With r²SCAN, we obtain for cerium fluorosulfide (space group P4/nmm, tetragonal) ((001) plane strained biaxially by +1.5%) a spin polarisation near the Fermi level of 98.60 % and a largest spin moment on one atom of 0.953 μB.
Calculations on CuNpCsS$_3$ (space group Cmcm, orthorhombic) (+2% [010] uniaxial strain) with PBEsol yield a longest distance from S to its first shell of neighbours of 2.642 Å and a mean transverse strain of -0.297 %.